Task: estimate the r2SCAN+rVV10 result for Sc2InTe4 (Cmcm, No. 63).
Answer: interband ε2 at 3 eV 13 and interband ε2 at 5 eV 8.1

Q: What does r2SCAN give for V3CrRu4 (Pmmm, No. 47)?
A: The interband ε2 at 3 eV is 33 and the interband ε2 at 5 eV is 12.

Task: estimate the r2SCAN result for ScCuZn (Amm2).
Answer: interband ε2 at 3 eV 8.8 and interband ε2 at 5 eV 8.6

Q: What does r2SCAN give for LiBaRh2As2 (P-3m1, No. 164)?
A: The interband ε2 at 3 eV is 6.3 and the interband ε2 at 5 eV is 6.9.

Q: What does r2SCAN give for Nb3Fe2 (P4/mmm, No. 123)?
A: The interband ε2 at 3 eV is 20 and the interband ε2 at 5 eV is 14.

Q: What does r2SCAN give for Y2PdSi3 (Imm2, No. 44)?
A: The interband ε2 at 0.5 eV is 29, the interband ε2 at 0.75 eV is 21, the interband ε2 at 1 eV is 26, the interband ε2 at 1.25 eV is 28, the interband ε2 at 1.5 eV is 23 and the interband ε2 at 2 eV is 14.

Task: estimate the r2SCAN result for TiMnAu4 (P4/mmm).
Answer: interband ε2 at 0.5 eV 30, interband ε2 at 0.75 eV 31, interband ε2 at 1 eV 35, interband ε2 at 1.25 eV 23, interband ε2 at 1.5 eV 24 and interband ε2 at 2 eV 15

Task: estimate the r2SCAN result for Cu5Ga3 (Cmcm, No. 63).
Answer: interband ε2 at 3 eV 11 and interband ε2 at 5 eV 7.6

Task: estimate the r2SCAN result for AgGaAl2 (P4/mmm, No. 123).
Answer: interband ε2 at 0.5 eV 105, interband ε2 at 0.75 eV 41, interband ε2 at 1 eV 50, interband ε2 at 1.25 eV 69, interband ε2 at 1.5 eV 44 and interband ε2 at 2 eV 24

Q: What does r2SCAN give for Hf3Ni2RhGa3 (P-62m)?
A: The interband ε2 at 3 eV is 18 and the interband ε2 at 5 eV is 11.

Task: estimate the r2SCAN result for Y2Pt4InGe3 (P-4m2, No. 115).
Answer: interband ε2 at 0.5 eV 54, interband ε2 at 0.75 eV 25, interband ε2 at 1 eV 24, interband ε2 at 1.25 eV 18, interband ε2 at 1.5 eV 15 and interband ε2 at 2 eV 13

Task: estimate the r2SCAN result for Y2Ru2In (Immm, No. 71).
Answer: interband ε2 at 0.5 eV 45, interband ε2 at 0.75 eV 26, interband ε2 at 1 eV 23, interband ε2 at 1.25 eV 38, interband ε2 at 1.5 eV 28 and interband ε2 at 2 eV 19

Q: What does r2SCAN+rVV10 give for AgSn3Se4 (I4/mmm, No. 139)?
A: The interband ε2 at 3 eV is 16 and the interband ε2 at 5 eV is 6.6.

Task: estimate the r2SCAN result for Y3Pd2AgIn3 (P-62m).
Answer: interband ε2 at 0.5 eV 18, interband ε2 at 0.75 eV 16, interband ε2 at 1 eV 28, interband ε2 at 1.25 eV 41, interband ε2 at 1.5 eV 28 and interband ε2 at 2 eV 21

Task: estimate the r2SCAN result for Nb3V2Rh (Cmmm).
Answer: interband ε2 at 0.5 eV 124, interband ε2 at 0.75 eV 91, interband ε2 at 1 eV 62, interband ε2 at 1.25 eV 50, interband ε2 at 1.5 eV 39 and interband ε2 at 2 eV 27

Task: estimate the r2SCAN result for Pt7Ge2Sb (I4/mmm, No. 139).
Answer: interband ε2 at 3 eV 16 and interband ε2 at 5 eV 7.8

Q: What does r2SCAN give for LaPt2InSi (P4/nmm, No. 129)?
A: The interband ε2 at 0.5 eV is 80, the interband ε2 at 0.75 eV is 43, the interband ε2 at 1 eV is 22, the interband ε2 at 1.25 eV is 13, the interband ε2 at 1.5 eV is 11 and the interband ε2 at 2 eV is 13.

Q: What does r2SCAN+rVV10 give for C22H16AgN2O8S8 (P-1)?
A: The interband ε2 at 0.5 eV is 0.35, the interband ε2 at 0.75 eV is 0.37, the interband ε2 at 1 eV is 0.01, the interband ε2 at 1.25 eV is 1.2, the interband ε2 at 1.5 eV is 2.5 and the interband ε2 at 2 eV is 0.05.

Q: What does r2SCAN give for CoZn7 (Fm-3m, No. 225)?
A: The interband ε2 at 0.5 eV is 42, the interband ε2 at 0.75 eV is 37, the interband ε2 at 1 eV is 36, the interband ε2 at 1.25 eV is 33, the interband ε2 at 1.5 eV is 35 and the interband ε2 at 2 eV is 35.

Q: What does r2SCAN give for Li2SrZn2Ge2 (R-3m)?
A: The interband ε2 at 3 eV is 15 and the interband ε2 at 5 eV is 7.4.

Q: What does r2SCAN give for La3Zn8Al3 (Immm, No. 71)?
A: The interband ε2 at 3 eV is 12 and the interband ε2 at 5 eV is 8.5.

Task: estimate the r2SCAN result for ordered Ta1.5Nb0.5Ru (Cmmm, No. 65).
Answer: interband ε2 at 3 eV 22 and interband ε2 at 5 eV 17

Task: estimate the r2SCAN result for Y3Ni4Ga4 (I-43m, No. 217).
Answer: interband ε2 at 0.5 eV 43, interband ε2 at 0.75 eV 53, interband ε2 at 1 eV 26, interband ε2 at 1.25 eV 24, interband ε2 at 1.5 eV 26 and interband ε2 at 2 eV 20

Q: What does r2SCAN give for CuPSe2 (Pnma, No. 62)?
A: The interband ε2 at 0.5 eV is 8.4, the interband ε2 at 0.75 eV is 4.7, the interband ε2 at 1 eV is 4.7, the interband ε2 at 1.25 eV is 6.8, the interband ε2 at 1.5 eV is 4.2 and the interband ε2 at 2 eV is 3.4.

Task: estimate the r2SCAN result for Mg5ZrAu6 (Immm, No. 71).
Answer: interband ε2 at 3 eV 7.9 and interband ε2 at 5 eV 4.2

Q: What does r2SCAN give for Ca3PdCu8 (R3m)?
A: The interband ε2 at 3 eV is 7.5 and the interband ε2 at 5 eV is 5.1.

Q: What does r2SCAN give for ErRh3Si2 (Imma, No. 74)?
A: The interband ε2 at 3 eV is 11 and the interband ε2 at 5 eV is 8.3.

Task: estimate the r2SCAN+rVV10 result for Ta2Te3 (P21/m).
Answer: interband ε2 at 0.5 eV 20, interband ε2 at 0.75 eV 18, interband ε2 at 1 eV 13, interband ε2 at 1.25 eV 10, interband ε2 at 1.5 eV 12 and interband ε2 at 2 eV 9.8

Q: What does r2SCAN give for TiMnGa (P63/mmc, No. 194)?
A: The interband ε2 at 0.5 eV is 65, the interband ε2 at 0.75 eV is 39, the interband ε2 at 1 eV is 20, the interband ε2 at 1.25 eV is 16, the interband ε2 at 1.5 eV is 20 and the interband ε2 at 2 eV is 22.

Q: What does r2SCAN give for Co2RhGa3 (P4/mmm, No. 123)?
A: The interband ε2 at 0.5 eV is 38, the interband ε2 at 0.75 eV is 35, the interband ε2 at 1 eV is 23, the interband ε2 at 1.25 eV is 22, the interband ε2 at 1.5 eV is 18 and the interband ε2 at 2 eV is 18.

Q: What does r2SCAN give for Sc4TiCu5 (P4/mmm, No. 123)?
A: The interband ε2 at 3 eV is 8.2 and the interband ε2 at 5 eV is 7.9.

Q: What does r2SCAN+rVV10 give for NiCoSe4 (C2/m, No. 12)?
A: The interband ε2 at 3 eV is 11 and the interband ε2 at 5 eV is 5.9.